Within PET-MAD (a learned potential), a Σ3(111) copper grain boundary modeled in a 3-fold supercell with an interstitial oxygen impurity at site 3 is found to have a segregation energy per point defect of -0.245 eV, a grain boundary energy per unit area of -0.216 J/m2 and an excess volume of 0.589 Å.
Within r2SCAN, a Σ5(210) grain boundary in Cu (structure 2) with S at interstitial site 2 is found to have a segregation energy per point defect of -0.832 eV, a grain boundary energy per unit area of 0.64 J/m2, an excess volume of 0.806 Å and a specific GB resistivity γ of 0.6145 fΩ m².
a Σ3(112) copper grain boundary modeled in a 4-fold supercell with an interstitial carbon impurity at site 1 was studied in PET-MAD (a learned potential, grain ang: 18, relaxed ang: 12), where its segregation energy per point defect equals -0.603 eV, its grain boundary energy per unit area equals 0.495 J/m2 and its excess volume equals 0.157 Å.
the Ru (10-13) GB + O interstitial (site #1) was studied in PET-MAD (a learned potential), where its segregation energy per point defect equals -0.764 eV, its grain boundary energy per unit area equals 0.0736 J/m2 and its excess volume equals 0.285 Å.
Within PET-MAD (a learned potential), variant 2 of the Ru (10-13) GB with S replacing the host atoms at the large-volume site and the small-volume site is found to have a segregation energy per point defect of -0.827 eV, a grain boundary energy per unit area of -0.273 J/m2 and an excess volume of 1.29 Å.
Within PET-MAD (a learned potential), a (20-21) grain boundary in Ru with C at interstitial sites 1 and 2 is found to have a segregation energy per point defect of -0.812 eV, a grain boundary energy per unit area of -0.261 J/m2 and an excess volume of 0.431 Å.
a Σ3 (112) twin boundary in molybdenum with sulfur replacing the host atom at the spacious site was studied in PET-MAD (a learned potential, grain ang: 16, relaxed ang: 11), where its segregation energy per point defect equals -1.03 eV, its grain boundary energy per unit area equals -0.754 J/m2 and its excess volume equals 0.907 Å.